Simulation summary

r²SCAN gives a Ga atom (bonded to 4 O; 3.37 Å from the defect) at an O vacancy holding two H (charge +2; as one H on metal and a hydroxyl; the missing O was bonded to 2 In and 1 Ga; nearest metals Ga at 1.9 Å, In at 2.3 Å, In at 2.3 Å, Ga at 3.6 Å and In at 3.7 Å) in non-crystalline In-Ga oxide of metal composition In:Ga = 1:1 (remark: such values missed their lab check; a learned potential made the glass) a quadrupole coupling C_Q of ⁷¹Ga of 26.6 MHz and a field-gradient asymmetry η of 0.19.
HSE06 on r²SCAN geometries gives a Ga atom (bonded to 4 O at 1.81 to 1.88 Å) in amorphous In-Ga-Zn oxide (In:Ga:Zn = 1:3:2) (defect-free, quenched sample 1) (remark: such values missed their lab check; a learned potential made the glass) a quadrupole coupling C_Q of ⁷¹Ga of 12.2 MHz.
r²SCAN gives a Ga atom (bonded to 4 O at 1.80 to 1.92 Å) (the lower in coupling of 2 such) in a-InGaZnO4 obtained at a quenching rate of 270 K ps⁻¹ (pristine structure from quench run 2) (remark: such values missed their lab check; a learned potential made the glass) a quadrupole coupling C_Q of ⁷¹Ga of -21.2 MHz and a field-gradient asymmetry η of 0.76.
r²SCAN gives a Ga atom (bonded to 5 O; 3.63 Å from the defect) at an O vacancy (charge +2; the missing O was bonded to 2 Ga; nearest metals Ga at 2.4 Å, Ga at 2.7 Å, Ga at 3.0 Å, Ga at 3.3 Å and Ga at 3.5 Å) in Ga2O3 in the amorphous phase (remark: such values missed their lab check; a learned potential made the glass; the sign means little, as η is near 1) a quadrupole coupling C_Q of ⁷¹Ga of -18.6 MHz and a field-gradient asymmetry η of 0.98.
HSE06 on r²SCAN geometries gives a Ga atom (bonded to 5 O; 3.84 Å from the defect) at interstitial H (charge +1; as a hydroxyl; nearest metals Ga at 2.4 Å, Ga at 2.6 Å, In at 2.7 Å, Ga at 2.9 Å and Ga at 3.6 Å) in amorphous In-Ga oxide (In:Ga = 1:5) (remark: such values missed their lab check; a learned potential made the glass) a quadrupole coupling C_Q of ⁷¹Ga of -21.9 MHz.
r²SCAN with semicore states predicts that a Ga atom (bonded to 4 O at 1.83 to 1.89 Å) (the lower in coupling of 2 such) in non-crystalline In–Ga–Zn oxide with [In]:[Ga]:[Zn] = 3:1:2 (pristine structure from quench run 5) (remark: such values missed their lab check; a learned potential made the glass) has a quadrupole coupling C_Q of ⁷¹Ga of 16.5 MHz.
r²SCAN gives a Ga atom (with a share of the trapped electrons; neighbours O at 1.84, 1.90 and 1.92 Å; nearest metal In at 2.67 Å; 1.55 Å from the defect) at an O vacancy holding one H (charge -1; as H on metal; the missing O was bonded to 2 In and 1 Ga; nearest metals Ga at 1.6 Å, In at 1.9 Å, In at 2.3 Å, In at 3.2 Å and Zn at 3.3 Å) in non-crystalline In–Ga–Zn oxide with [In]:[Ga]:[Zn] = 1:2:1 (remark: such values missed their lab check; a learned potential made the glass; metals trap two of the electrons, and in HSE06 such forms are almost never as stable as charge +1) a quadrupole coupling C_Q of ⁷¹Ga of 18.1 MHz and a field-gradient asymmetry η of 0.25.
LAK on r²SCAN geometries gives a Ga atom (bonded to 5 O; 3.93 Å from the defect) at an O vacancy (charge 0; the missing O was bonded to 2 In, 1 Ga and 1 Zn; nearest metals Zn at 1.4 Å, In at 2.3 Å, In at 2.4 Å, Ga at 2.4 Å and Zn at 3.5 Å) in non-crystalline In–Ga–Zn oxide with [In]:[Ga]:[Zn] = 2:1:1 (remark: such values missed their lab check; a learned potential made the glass; it may ionize in a larger cell) a quadrupole coupling C_Q of ⁷¹Ga of 13.0 MHz.